DFT results

[LAK ΔSCF on r2SCAN geometries] InGaZnO4 (amorphous, quench rate = 270 K/ps), O atom (of those within 4 Å) whose 1s level changes most at interstitial H (charge -1) (remark: not checked against measurements; a learned potential made the glass; without the cell's charged background, about 0.2 eV higher per unit of positive charge; some sites aren't minima in HSE06; some sites include a lasting rearrangement of the glass; most sites probably have a lower form): mean O 1s core-level binding-energy shift over 32 sites (relative to the O mean in the defect-free film) = -0.24 eV, ΔBE(O 1s) relative to the O mean in the defect-free film (min of 32 sites) = -1.22 eV, O 1s binding energy minus its mean over O atoms in the defect-free film, highest of 32 sites = 0.45 eV, O 1s core-level binding energy shift relative to the O average in the defect-free film, averaged over the 3 sites bonded to 1 Ga and 3 Zn = 0.09 eV, O 1s core-level binding energy shift relative to the O average in the defect-free film, averaged over the 6 sites bonded to 2 In and 1 Ga = -0.17 eV, O 1s core-level binding energy shift relative to the O average in the defect-free film, averaged over the 3 sites bonded to 1 In and 2 Ga = -0.12 eV